First-principles data

Crystal	Symmetry	System	Theory	Remark	Result
wet-etch step in which HF in water breaks the Si-O bond of the SiO2 cluster model SiF3-OSi(OH)2F	-	3 additional explicit water molecules, 1 M etchant, associative mechanism	PBE0-D3(BJ)/SMD//B3LYP-D4	this method missed its lab check	Gibbs energy change ΔG for forming the prereaction complex from the separated reactants at 25 °C 14.6 kJ mol⁻¹; Gibbs free energy difference ΔG at 25 °C of transition state 1 (Si-F formation accompanied by H transfer) with respect to the sum of the isolated reactants 21.4 kJ mol⁻¹; free-energy difference at 25 °C (first intermediate, an adduct, minus separated reactants) -6.7 kJ mol⁻¹; Gibbs free energy ΔG at 25 °C of the second transition state, in which the Si–O bond forms and hydrogen is transferred, referenced to infinitely separated reactants 18.8 kJ mol⁻¹; free energy of intermediate 2 (an adduct) with respect to the isolated reactants at 25 °C 12.1 kJ mol⁻¹; Gibbs energy ΔG at 25 °C of the third intermediate (an adduct) referenced to infinitely separated reactants 6.3 kJ mol⁻¹
the gas-phase dissociative electron attachment e⁻ + InH2(NH3) → InH(NH3) + H⁻	-	-	PBE0-D3(BJ)//ωB97X-D3(BJ)	not checked against measurements	reaction threshold energy from thermochemistry at 0 K 1.04 eV
wurtzite GaN with Sc on 33.3% of the cation sites	-	stress-free, one quasi-random Ga32Sc16N48 cell, uniform polarization reversal through the layered hexagonal structure	r2SCAN	not checked against measurements	polarization switching barrier 211.4 meV per formula unit; energy of the switched state relative to the initial state, with the dopant sites unchanged 0.6 meV per formula unit
single W adatom on freestanding graphene with a divacancy passivated by 4 H atoms, one per edge atom	-	in its adsorbed configuration	r²SCAN+rVV10	-	electrons lost by W according to Bader charge analysis 0.67 e; Hirshfeld magnetic moment of W 3.81 μB; total spin moment M_tot 4 μB; shortest tungsten–carbon distance 2.26 Å
AlMe3 adsorbed on hydroxylated anatase TiO2(001), with 4.7 terminal OH per nm²	-	coverage 0.78 per nm², reacted: split into AlCH3 (on O) and C2H6 (unbound), 2 Al-C bonds opened and 1 C-C bond formed	r²SCAN+rVV10	not checked against measurements; electrons probably enter the slab's conduction band, so it's sensitive to the cell and method; the real surface's reconstruction is left out; counts from the monomer, though the vapour can be largely dimers; other products may be lower	adsorption energy with surface reaction, referenced to the gas-phase molecule (exothermic negative) -2.45 eV
diamond cubic Si	Fd-3m	iridium in an interstitial position (Ir_i), N↑ − N↓ equivalent to 0 μB at q = +1 and 1 μB at q = 0	r2SCAN	the spin is unsure; such values missed their lab check	spectral width of the emission at T = 0 K (e⁻ capture, initial q = +1) 0.08 eV
fragmentation of a free YI molecule into atomic yttrium and the I⁻ anion upon electron capture	-	-	r²SCAN-D4//ωB97X-D3(BJ)	not checked against measurements; an atom's spin-orbit lowering may be too small	reaction threshold energy from thermochemistry at 0 K 0.41 eV
gas-phase dissociative electron attachment e⁻ + GeH2(NMe2) → GeH2⁻ + NMe2	-	-	ωB97M-V//ωB97X-D3(BJ)	not checked against measurements	reaction threshold energy from thermochemistry at 0 K 1.00 eV
amorphous In2O3	-	O atom (bonded to 4 In; 3.49 Å from the defect) at an O vacancy (charge +2; the missing O was bonded to 3 In; nearest metals In at 2.4 Å, In at 2.6 Å, In at 2.8 Å, In at 3.8 Å and In at 3.9 Å)	HSE06 on r²SCAN geometries	such values missed their lab check; a learned potential made the glass	¹⁷O quadrupole coupling constant (C_Q) -2.22 MHz
oxygen vacancy in amorphous Ga–Zn–O (Ga:Zn = 1:1)	-	mean value over the sites	r2SCAN	a learned potential made the glass; not checked against measurements; the RPA puts such levels lower in energy	(+2/0) CTL below the CBM 0.16 eV; depth of the ε(+2/0) transition level below the CBM, after any downhill hop at each charge -0.05 eV; +2/0 charge transition level below the conduction-band edge, without any site change between charge states 0.39 eV
SiF2 adsorbed on silanol-terminated α-cristobalite SiO2(101), 4.9 single (non-geminal) silanols per nm²	-	coverage 0.61 per nm², reacted: SiOHF2 (with OH from the surface, on Si)	RPBE-D3//r²SCAN+rVV10	the same calculation in r2SCAN+rVV10 missed its lab check; other products may be lower	adsorption energy with surface reaction, referenced to the gas-phase molecule (exothermic negative) -1.46 eV
Rh self-diffusion along the coincidence interface of Rh(111) with Ta-terminated WC-type TaN(0001)	-	matched at 16:13 surface cells, rotated by 13.9°, TaN strained by 1.5% and 1.5%	r2SCAN	this method missed its lab check; an idealized interface	total activation energy for diffusion along [-101] 2.70 eV; total activation energy for diffusion along [1-21] 2.70 eV; activation energy in the easiest direction minus the bulk value -1.01 eV